Computed values

crystal	symmetry	system	functional	remark	result
hcp Ru	P63/mmc	Re on Ru's site	RPBE	the same calculation in PBEsol missed its lab check	lowest eigenvalue of the elastic dipole tensor (positive for lattice expansion) 1.8 eV; P_2, elastic dipole tensor eigenvalue with P_1 ≤ P_2 ≤ P_3 (positive for expansion) 1.8 eV; largest eigenvalue of the defect force-dipole tensor (positive when the defect expands the lattice) 2.2 eV
zinc-blende GaAs	F-43m	interstitial H, in its lowest form at each charge	r2SCAN meta-GGA	-	lowest of the three principal elastic dipole components, charge +1, Fermi level pinned to the VBM (positive = lattice dilation) 4.6 eV; median eigenvalue of P_ij for q = +1 and E_F = E_v (positive = lattice expansion) 4.6 eV; P_1 in the +1 charge state for E_F = E_v (elastic dipole principal values ordered P_1 ≥ P_2 ≥ P_3, positive for dilatation of the crystal) 8.5 eV
diamond-cubic Ge	Fd-3m	interstitial Sn, in the lowest form on its migration path	HSE06 hybrid DFT	a rival form or path lies close; the same calculation in r2SCAN missed its lab check	lowest of the three principal elastic dipole components, charge +2, Fermi level pinned to the VBM (positive = lattice dilation) 14.7 eV; median eigenvalue of P_ij for q = +2 and E_F = E_v (positive = lattice expansion) 15.7 eV; P_1 in the +2 charge state for E_F = E_v (elastic dipole principal values ordered P_1 ≥ P_2 ≥ P_3, positive for dilatation of the crystal) 16.1 eV
anatase titanium(IV) oxide	-	F_O, most stable configuration of each charge state	r2SCAN meta-GGA	not checked against measurements	lowest of the three principal elastic dipole components, charge +1, Fermi level pinned to the VBM (positive = lattice dilation) 2.1 eV; median eigenvalue of P_ij for q = +1 and E_F = E_v (positive = lattice expansion) 2.6 eV; P_1 in the +1 charge state for E_F = E_v (elastic dipole principal values ordered P_1 ≥ P_2 ≥ P_3, positive for dilatation of the crystal) 2.7 eV
MgO	Fm-3m	N on O's site, in its lowest form at each charge	HSE06 hybrid DFT	the supercell may bias an open shell's anisotropy; not checked against measurements	lowest principal value of the force dipole tensor at defect charge q = 0 (positive when it dilates the crystal) -0.8 eV; middle principal value of the elastic dipole tensor P_ij at q = 0 (positive = expands the crystal) 5.2 eV; largest eigenvalue of the defect force-dipole tensor at charge 0 (positive when the defect expands the lattice) 5.2 eV
B20 cobalt monosilicide	-	Cu_Co	RPBE	not checked against measurements	lowest eigenvalue of the elastic dipole tensor (positive for lattice expansion) 3.0 eV; P_2, elastic dipole tensor eigenvalue with P_1 ≤ P_2 ≤ P_3 (positive for expansion) 3.0 eV; largest eigenvalue of the defect force-dipole tensor (positive when the defect expands the lattice) 5.1 eV
bcc molybdenum	-	He_i, at the global minimum of its migration energy profile	RPBE	the same calculation in PBEsol missed its lab check	lowest eigenvalue of the elastic dipole tensor (positive for lattice expansion) 10.4 eV; P_2, elastic dipole tensor eigenvalue with P_1 ≤ P_2 ≤ P_3 (positive for expansion) 10.5 eV; largest eigenvalue of the defect force-dipole tensor (positive when the defect expands the lattice) 10.5 eV
baddeleyite-type hafnium(IV) oxide	-	Pb_Hf, most stable configuration of each charge state	HSEsol	not checked against measurements	lowest of the three principal elastic dipole components, charge -2, Fermi level pinned to the VBM (positive = lattice dilation) 17.2 eV; median eigenvalue of P_ij for q = -2 and E_F = E_v (positive = lattice expansion) 21.0 eV; P_1 in the -2 charge state for E_F = E_v (elastic dipole principal values ordered P_1 ≥ P_2 ≥ P_3, positive for dilatation of the crystal) 30.1 eV